Calculated properties

When HgInPTe (R3m) (-1.5% biaxial strain in the (10-10) plane) is calculated with PBEsol, the calculated band gap is 0.0 eV.
We ran PBEsol on V2NbMoC3 (No. 160) and found that its energy of formation is -0.4 eV/atom.
When MgGa5 (No. 155) is calculated with PBEsol, the resistivity from phonons at 300 K (in the basal plane) is 17.49 μΩ cm, the resistivity from phonons at 300 K (along c) is 17.10 μΩ cm, the electron-phonon coupling constant λ is 1.485 and the electrons' mean free path at 300 K is 4.232 nm.
When HfIrPtNi (No. 47) (in the TiIrPtNi lattice) is calculated with HSE06, the net moment is 0.2 μB/atom.